Ba2ZrSnO6 (barium zirconium tin oxide) [P4/mmm, #123]; r²SCAN (remark: doubtful); directionally averaged hole effective mass (harmonic mean) 1.396 mₑ
KBe2BO3F2 [R32]; mBJ; directionally averaged hole effective mass (harmonic mean) 3.876 mₑ
HgZnS2 [P3m1], -1% biaxial strain in the (11-20) plane; GGA-PBEsol; directionally averaged hole effective mass (harmonic mean) 0.179 mₑ; strain energy per atom 1.519 meV per atom; average in-plane stress (σxx + σyy)/2 (tensile > 0) -1.011 GPa
BaAlAsO3F2 [P-62c, #190]; PBE+D4; directionally averaged hole effective mass (harmonic mean) 5.327 mₑ